Within r2SCAN, neutral Ir on the Pt site (IrPt) in NiPtIr2Si4 (Pm, monoclinic) (32-site supercell) is found to have a DOS near EF (about ±0.4 eV) of 0.209 states/eV per atom.
A substitutional P impurity at the C site (PC) (next to 1 Nb and 3 Si) in NbSi2C3 (P3m1, trigonal) (substitution level 1/12) was studied in PBEsol, where its DOS near EF (about ±0.4 eV) equals 0.320 states/eV per atom.
O substituting for N (next to 6 Hf) in Hf3NbN4 (Pm-3m) (1 in 16) was studied in PBE, where its DOS near EF (about ±0.4 eV) equals 0.370 states/eV per atom.
Within PBE, NiCoV2Si2 (P-4m2, tetragonal) (remark: doubtful) is found to have a DOS near EF (about ±0.4 eV) of 0.727 states/eV per atom and a spin polarisation in the vicinity of the Fermi level of 37.52 %.